MFM capacitor at V = 0 (film: Pca21 Hf0.5Zr0.5O2 (001), both electrodes: Mo (110)), 8 cation planes thick, ordered alloy, bcc Mo strained to fit the film, abrupt single-domain model, polarization counted from cubic fluorite, polarized from bottom to top, with one added H atom in the bottom electrode, one per 79 Å², neutral cell, planes counted from the interface that the polarization points away from; r2SCAN+rVV10 (remark: not checked against measurements); band shift ΔE in cation layer 7 (defective minus pristine, Fermi levels aligned) 0.01 eV; band shift ΔE in cation layer 8 (defective minus pristine, Fermi levels aligned) 0.00 eV